First-principles data

Ba3Sn4Bi [I4/mcm] / DFT-r2SCAN / V/N: 36.3 A^3/atom
Rb3LaNp2O9 [P-3m1] / DFT-r2SCAN / magnitude of the Np spin magnetic moment with spin-orbit coupling: 0.97 μ_B
Pd5SnAs [P4/mmm] / DFT-r2SCAN / compression modulus: 160 GPa
K3BiPu2Se6 [C2/m] / DFT-HSE06 / calculated lowest direct bandgap: 2.68 eV
Lu2Ge2O7 [P-1] / DFT-r2SCAN / hole effective mass at 11° from [011]: 2.9 m_0 / hole effective mass at 17° from [11−1]: 4.6 m_0 / hole effective mass at 6° from [1−10]: 7.6 m_0
ZrRhZnAl [F-43m] / DFT-r2SCAN / small-sphere absorption in water over the 400–700 nm range: 11 μm²/μm³ / small-sphere absorption in water over the 700–1350 nm range: 2.3 μm²/μm³
Zr2TiNi2 [P4/mbm] / DFT-r2SCAN / V/N: 16.7 A^3/atom
Ca3LaSe4 [Cmmm] / r²SCAN+rVV10 / electric field gradient (EFG) Vzz at lanthanum nuclei: -0.67 ×10²¹ V/m² / La-site field-gradient asymmetry parameter: 0.45 / modulus of the lanthanum nuclear quadrupole coupling e²Qq/h: 3.36 MHz / maximum lanthanum nuclear quadrupole resonance (NQR) frequency: 0.705 MHz
Na2SnTeO6 [P-31c] / DFT-r2SCAN / Bader partial charge averaged over Na sites: 0.89 e / Bader partial charge averaged over Sn sites: 2.54 e / Bader partial charge averaged over Te sites: 3.38 e / Bader partial charge averaged over O sites: -1.28 e
C24H36N10Ni [P-1] / r²SCAN+rVV10 / 1s-projected electron count per H site in the occupied bands: 0.7 / occupied H 1s band center relative to the valence band maximum: -6.67 eV
In6Ga3Sn [R32] / DFT-r2SCAN / electric field gradient (EFG) Vzz at tin nuclei: 4.63 ×10²¹ V/m² / Sn-site field-gradient asymmetry parameter: 0.00
Mn3Cr2O8 [C2/m] / r²SCAN+U / me*: 3.70 m_0